First-principles data

At the rSCAN level, beta-tin Si shows a D(E) averaged from about 0.2 eV below to about 0.2 eV above E$_F$ of 0.334 states/eV per atom and a ⟨v$_F$⟩ of 13.04 10⁵ m/s.